DFT results

CdIn2SiAs4 (space group I-42m) / r2SCAN+rVV10 / elongation of the Wulff shape 1 / flatness of the minimum-surface-energy crystal shape 1.03 / surface area fraction of the dominant form on the equilibrium crystal shape 63 % / Wulff-shape surface energy Σγ_hkl A_hkl/ΣA_hkl 0.74 J/m^2 / nanoparticle formation energy (size 5 nm) -0.114 eV/atom / sphericity of the equilibrium crystal shape 0.92
NbMoB (space group Cmcm) / r2SCAN / elongation of the Wulff shape 1 / flatness of the minimum-surface-energy crystal shape 1 / surface area fraction of the dominant form on the equilibrium crystal shape 30 % / Wulff-shape surface energy Σγ_hkl A_hkl/ΣA_hkl 3.20 J/m^2 / nanoparticle formation energy (size 5 nm) -0.235 eV/atom / sphericity of the equilibrium crystal shape 0.96
Mg4TiN4 (space group P-1) / r2SCAN / elongation of the Wulff shape 1.07 / flatness of the minimum-surface-energy crystal shape 1.119 / surface area fraction of the dominant form on the equilibrium crystal shape 17 % / Wulff-shape surface energy Σγ_hkl A_hkl/ΣA_hkl 1.56 J/m^2 / nanoparticle formation energy (size 5 nm) -1.022 eV/atom / sphericity of the equilibrium crystal shape 0.91
ZrTi2O (space group Cmmm) / r2SCAN+rVV10 / elongation of the Wulff shape 1.06 / flatness of the minimum-surface-energy crystal shape 1.008 / surface area fraction of the dominant form on the equilibrium crystal shape 22 % / Wulff-shape surface energy Σγ_hkl A_hkl/ΣA_hkl 2.37 J/m^2 / nanoparticle formation energy (size 5 nm) -1.320 eV/atom / sphericity of the equilibrium crystal shape 0.95
ScAlCO (space group R-3m) / r2SCAN / elongation of the Wulff shape 1.2 / flatness of the minimum-surface-energy crystal shape 1 / surface area fraction of the dominant form on the equilibrium crystal shape 44 % / Wulff-shape surface energy Σγ_hkl A_hkl/ΣA_hkl 1.734 J/m^2 / nanoparticle formation energy (size 5 nm) -1.748 eV/atom / sphericity of the equilibrium crystal shape 0.90
Y2SnTe (space group P4/mmm) / r2SCAN+rVV10 / elongation of the Wulff shape 1.06 / flatness of the minimum-surface-energy crystal shape 1 / surface area fraction of the dominant form on the equilibrium crystal shape 68 % / Wulff-shape surface energy Σγ_hkl A_hkl/ΣA_hkl 0.745 J/m^2 / nanoparticle formation energy (size 5 nm) -1.077 eV/atom / sphericity of the equilibrium crystal shape 0.81
CaRh2Si2 (space group I4/mmm) / r2SCAN / elongation of the Wulff shape 1 / flatness of the minimum-surface-energy crystal shape 1.39 / surface area fraction of the dominant form on the equilibrium crystal shape 32 % / Wulff-shape surface energy Σγ_hkl A_hkl/ΣA_hkl 1.554 J/m^2 / nanoparticle formation energy (size 5 nm) -0.841 eV/atom / sphericity of the equilibrium crystal shape 0.94
BaGeF6 (space group R-3m) / r2SCAN / elongation of the Wulff shape 1.75 / flatness of the minimum-surface-energy crystal shape 1 / surface area fraction of the dominant form on the equilibrium crystal shape 72 % / Wulff-shape surface energy Σγ_hkl A_hkl/ΣA_hkl 0.37 J/m^2 / nanoparticle formation energy (size 5 nm) -3.327 eV/atom / sphericity of the equilibrium crystal shape 0.87
Zr4CN3 (space group R-3m) / r2SCAN / elongation of the Wulff shape 1 / flatness of the minimum-surface-energy crystal shape 1 / surface area fraction of the dominant form on the equilibrium crystal shape 96 % / Wulff-shape surface energy Σγ_hkl A_hkl/ΣA_hkl 1.633 J/m^2 / nanoparticle formation energy (size 5 nm) -1.545 eV/atom / sphericity of the equilibrium crystal shape 0.81
CuGe2As3 (space group Cc) / r2SCAN / elongation of the Wulff shape 1 / flatness of the minimum-surface-energy crystal shape 1.045 / Wulff-shape surface energy Σγ_hkl A_hkl/ΣA_hkl 0.72 J/m^2 / nanoparticle formation energy (size 5 nm) 0.060 eV/atom / sphericity of the equilibrium crystal shape 0.96
V5B6 (space group Cmmm) / r2SCAN / elongation of the Wulff shape 1.08 / flatness of the minimum-surface-energy crystal shape 1.03 / Wulff-shape surface energy Σγ_hkl A_hkl/ΣA_hkl 3.42 J/m^2 / nanoparticle formation energy (size 5 nm) -0.650 eV/atom / sphericity of the equilibrium crystal shape 0.92
TiN / r2SCAN+rVV10 / elongation of the Wulff shape 1 / flatness of the minimum-surface-energy crystal shape 1 / Wulff-shape surface energy Σγ_hkl A_hkl/ΣA_hkl 1.821 J/m^2 / nanoparticle formation energy (size 5 nm) -1.865 eV/atom
K2ZnSe2 (space group Ibam) / r2SCAN+rVV10 / elongation of the Wulff shape 1.32 / flatness of the minimum-surface-energy crystal shape 1.23 / surface area fraction of the dominant form on the equilibrium crystal shape 32 % / Wulff-shape surface energy Σγ_hkl A_hkl/ΣA_hkl 0.36 J/m^2 / nanoparticle formation energy (size 5 nm) -1.140 eV/atom / sphericity of the equilibrium crystal shape 0.90
Sc2Zn3Al3 (space group Pmmm) / r2SCAN+rVV10 / elongation of the Wulff shape 1.03 / flatness of the minimum-surface-energy crystal shape 1.028 / surface area fraction of the dominant form on the equilibrium crystal shape 23 % / Wulff-shape surface energy Σγ_hkl A_hkl/ΣA_hkl 1.64 J/m^2 / nanoparticle formation energy (size 5 nm) -0.189 eV/atom / sphericity of the equilibrium crystal shape 0.96
Nb5Te (space group Cmmm) / r2SCAN+rVV10 / elongation of the Wulff shape 1.01 / flatness of the minimum-surface-energy crystal shape 1.06 / surface area fraction of the dominant form on the equilibrium crystal shape 24 % / Wulff-shape surface energy Σγ_hkl A_hkl/ΣA_hkl 1.95 J/m^2 / nanoparticle formation energy (size 5 nm) 0.166 eV/atom / sphericity of the equilibrium crystal shape 0.95
Zn2SiO5 (space group Imm2) / r2SCAN+rVV10 / elongation of the Wulff shape 1.17
In3Se2S2 (space group C2/m) / r2SCAN / elongation of the Wulff shape 1.33 / flatness of the minimum-surface-energy crystal shape 1.53 / surface area fraction of the dominant form on the equilibrium crystal shape 25 % / Wulff-shape surface energy Σγ_hkl A_hkl/ΣA_hkl 0.232 J/m^2 / nanoparticle formation energy (size 5 nm) -0.623 eV/atom / sphericity of the equilibrium crystal shape 0.88
Ba3CrO5 (space group I4/mcm) / r2SCAN / elongation of the Wulff shape 1.13 / flatness of the minimum-surface-energy crystal shape 1 / surface area fraction of the dominant form on the equilibrium crystal shape 46 % / Wulff-shape surface energy Σγ_hkl A_hkl/ΣA_hkl 0.74 J/m^2 / nanoparticle formation energy (size 5 nm) -2.685 eV/atom / sphericity of the equilibrium crystal shape 0.931
LaZn4Ga3 (space group P4/mmm) / r2SCAN+rVV10 / elongation of the Wulff shape 1 / flatness of the minimum-surface-energy crystal shape 1.06 / surface area fraction of the dominant form on the equilibrium crystal shape 41 % / Wulff-shape surface energy Σγ_hkl A_hkl/ΣA_hkl 1.27 J/m^2 / nanoparticle formation energy (size 5 nm) -0.191 eV/atom / sphericity of the equilibrium crystal shape 0.96
KSrNb2O6 (space group P4/mmm) / r2SCAN / elongation of the Wulff shape 1.01 / flatness of the minimum-surface-energy crystal shape 1 / Wulff-shape surface energy Σγ_hkl A_hkl/ΣA_hkl 1.22 J/m^2 / nanoparticle formation energy (size 5 nm) -2.855 eV/atom / sphericity of the equilibrium crystal shape 0.92
Sc3Ni2Ga9 (space group Immm) / r2SCAN+rVV10 / elongation of the Wulff shape 1.05 / flatness of the minimum-surface-energy crystal shape 1.02 / surface area fraction of the dominant form on the equilibrium crystal shape 33 % / Wulff-shape surface energy Σγ_hkl A_hkl/ΣA_hkl 1.412 J/m^2 / nanoparticle formation energy (size 5 nm) -0.382 eV/atom / sphericity of the equilibrium crystal shape 0.96
ZnTe / r2SCAN+rVV10 / elongation of the Wulff shape 1 / flatness of the minimum-surface-energy crystal shape 1 / surface area fraction of the dominant form on the equilibrium crystal shape 98 % / Wulff-shape surface energy Σγ_hkl A_hkl/ΣA_hkl 0.45 J/m^2 / nanoparticle formation energy (size 5 nm) -0.431 eV/atom / sphericity of the equilibrium crystal shape 0.911; vs experiment: surface energy 0.56 J/m² ((110) face, fracture energy, fracture experiments)
Zr2Te3 (space group C2/m) / r2SCAN+rVV10 / elongation of the Wulff shape 1.14 / flatness of the minimum-surface-energy crystal shape 1.04 / surface area fraction of the dominant form on the equilibrium crystal shape 24 % / Wulff-shape surface energy Σγ_hkl A_hkl/ΣA_hkl 0.57 J/m^2 / nanoparticle formation energy (size 5 nm) -0.900 eV/atom / sphericity of the equilibrium crystal shape 0.89
FeCo3B4 (space group Pm) / r2SCAN / elongation of the Wulff shape 1.08 / flatness of the minimum-surface-energy crystal shape 1.11 / surface area fraction of the dominant form on the equilibrium crystal shape 34 % / Wulff-shape surface energy Σγ_hkl A_hkl/ΣA_hkl 2.485 J/m^2 / nanoparticle formation energy (size 5 nm) -0.100 eV/atom / sphericity of the equilibrium crystal shape 0.92
Sc3S4 (space group I4/mmm) / r2SCAN / elongation of the Wulff shape 1.36 / flatness of the minimum-surface-energy crystal shape 1 / surface area fraction of the dominant form on the equilibrium crystal shape 73 % / Wulff-shape surface energy Σγ_hkl A_hkl/ΣA_hkl 0.575 J/m^2 / nanoparticle formation energy (size 5 nm) -2.062 eV/atom / sphericity of the equilibrium crystal shape 0.80
Sr3Al2O6 (space group I4/mmm) / r2SCAN+rVV10 / elongation of the Wulff shape 1 / flatness of the minimum-surface-energy crystal shape 1.24 / surface area fraction of the dominant form on the equilibrium crystal shape 37 % / Wulff-shape surface energy Σγ_hkl A_hkl/ΣA_hkl 1.10 J/m^2 / nanoparticle formation energy (size 5 nm) -3.118 eV/atom / sphericity of the equilibrium crystal shape 0.891
cubic YSn3 / r2SCAN+rVV10 / elongation of the Wulff shape 1 / flatness of the minimum-surface-energy crystal shape 1 / surface area fraction of the dominant form on the equilibrium crystal shape 54 % / Wulff-shape surface energy Σγ_hkl A_hkl/ΣA_hkl 0.659 J/m^2 / nanoparticle formation energy (size 5 nm) -0.323 eV/atom / sphericity of the equilibrium crystal shape 0.94
spinel ZnIn2O4 (space group Fd-3m) / r2SCAN / elongation of the Wulff shape 1 / flatness of the minimum-surface-energy crystal shape 1 / Wulff-shape surface energy Σγ_hkl A_hkl/ΣA_hkl 1.27 J/m^2 / nanoparticle formation energy (size 5 nm) -1.629 eV/atom / sphericity of the equilibrium crystal shape 0.946
Sc4BS3 (space group Cmmm) / r2SCAN / elongation of the Wulff shape 1.08 / flatness of the minimum-surface-energy crystal shape 1.017 / surface area fraction of the dominant form on the equilibrium crystal shape 68 % / Wulff-shape surface energy Σγ_hkl A_hkl/ΣA_hkl 0.85 J/m^2 / nanoparticle formation energy (size 5 nm) -1.650 eV/atom / sphericity of the equilibrium crystal shape 0.81
Ca3InSn3 (space group C2/m) / r2SCAN+rVV10 / elongation of the Wulff shape 1.21 / flatness of the minimum-surface-energy crystal shape 1.104 / surface area fraction of the dominant form on the equilibrium crystal shape 24 % / Wulff-shape surface energy Σγ_hkl A_hkl/ΣA_hkl 0.66 J/m^2 / nanoparticle formation energy (size 5 nm) -0.502 eV/atom / sphericity of the equilibrium crystal shape 0.93
Cs2HgGeTe4 (space group I-42m) / r2SCAN+rVV10 / elongation of the Wulff shape 1.26 / flatness of the minimum-surface-energy crystal shape 1 / surface area fraction of the dominant form on the equilibrium crystal shape 29 % / Wulff-shape surface energy Σγ_hkl A_hkl/ΣA_hkl 0.291 J/m^2 / nanoparticle formation energy (size 5 nm) -0.577 eV/atom / sphericity of the equilibrium crystal shape 0.96
MnCo3Ge2 (space group P-3m1) / r2SCAN / elongation of the Wulff shape 1 / flatness of the minimum-surface-energy crystal shape 1.26 / Wulff-shape surface energy Σγ_hkl A_hkl/ΣA_hkl 1.526 J/m^2 / nanoparticle formation energy (size 5 nm) -0.017 eV/atom / sphericity of the equilibrium crystal shape 0.91